Calculated properties

With r2SCAN, we obtain for hydrogen interstitial defect in amorphous In-Si-Zn oxide of metal composition In:Si:Zn = 3:1:2 (charge state q = +1, hydroxyl with r(O–Zn) = 2.11 Å, r(O–In) = 2.22, 2.56 Å and r(H···O) = 2.26 Å to the next O) (remark: a learned potential made the glass; this method's wavenumbers just missed their lab check) a harmonic O-H stretch wavenumber of 3669 cm-1, a O-H bond length of 0.971 Å and a Bader charge of H of 0.56 e. With r2SCAN, we obtain for the W-N pair (W<sub>Hf</sub>–N<sub>O</sub>) in ordered Hf<sub>0.5</sub>Zr<sub>0.5</sub>O<sub>2</sub> (space group Pc) (polar orthorhombic phase, Hf and Zr in alternate (001) planes, charge 0, at a 3-fold site of O, C1 symmetry, local vibrational mode: the only one, mainly a stretch of W-N) (remark: its lab check passed, but had no case like this) an isotope shift of the harmonic wavenumber (¹⁵N in place of ¹⁴N at the defect's N) of -28.3 cm-1. With r²SCAN-D4/SMD//B3LYP-D4, we obtain for the aqueous cleavage of the Si-F bond of Si(OSiH3)3-F (a cluster model of fluorinated SiO2) by H3PO4 (3 added explicit waters, c(etchant) = 1 mol/L, along the associative path) (remark: this method missed its lab check) a Gibbs energy of the intermediate relative to the separated reactants (adduct, 25 °C) of 31.7 kJ/mol. Calculations on the H-Zn pair (H<sub>i</sub>–Zn<sub>Al</sub>) in α-Al<sub>2</sub>O<sub>3</sub> (lowest-energy structure taken separately for each charge) with DD-r²SCAN (remark: the supercell may bias an open shell's anisotropy; not checked against measurements) yield a lowest principal value of the elastic dipole (positive if it expands the crystal) (charge +2, Fermi level at the valence band top) of 12.8 eV, a middle principal value of the elastic dipole (positive if it expands the crystal) (charge +2, Fermi level at the valence band top) of 14.8 eV and a highest principal value of the elastic dipole (positive if it expands the crystal) (charge +2, Fermi level at the valence band top) of 27.9 eV. Calculations on the H-B pair (H<sub>i</sub>–B<sub>N</sub>) in h-BN (at the measured lattice, charge -1, atom: B with 1 H at 1.21 Å and 3 B at 1.56 to 1.60 Å, part of the defect) with PBEsol ΔSCF on r²SCAN geometries (remark: such values missed their lab check, which had only other elements) yield a core-level B 1s binding-energy shift (relative to the perfect crystal) of -6.52 eV. With ωB97M-V/SMD//B3LYP-D4, we obtain for TS2 of aqueous Si-N scission by OH⁻ (silicon nitride modeled as the cluster Si(NH<sub>2</sub>)<sub>3</sub>-NH<sub>2</sub>) (no further explicit waters, etchant at 1 mol/L, associative path; at this point: Si-N breaks and H transfer) a Si-N Wiberg bond order (bond to the leaving group) of 0.23, an intrinsic atomic orbital charge on the central Si of 1.73 e and an intrinsic atomic orbital charge on the leaving N of -1.16 e. Calculations on Be-site B in alpha-BeO (total magnetization (μB): 0 for q = -3, 1 for q = -4, metastable minimum for q = -4) with DD-r²SCAN (remark: the same atoms are lower as another defect; an unsure charge correction; such values missed their lab check) yield a relaxation energy (charge -3, from the geometry of charge -4) of 2.32 eV and a relaxation energy (charge -4, from the geometry of charge -3) of 1.79 eV. With binary-encounter-Bethe (BEB) theory on G0W0 levels//ωB97X-D3(BJ), we obtain for gaseous PdBr (name: palladium monobromide) (remark: not checked against measurements) an electron-impact ionization rate coefficient (Maxwellian electrons, kT = 2 eV) of 5.7e-16 m³/s, an electron-impact ionization rate coefficient (Maxwellian electrons, kT = 3 eV) of 4e-15 m³/s, an electron-impact ionization rate coefficient (Maxwellian electrons, kT = 5 eV) of 2.2e-14 m³/s and an electron-impact ionization rate coefficient (Maxwellian electrons, kT = 10 eV) of 9.4e-14 m³/s.